{"formula": "(101)-oriented tetragonal In4Sb3Se surface", "sg": "I-42m", "xc": "r²SCAN+rVV10", "WF [eV]": 4.27}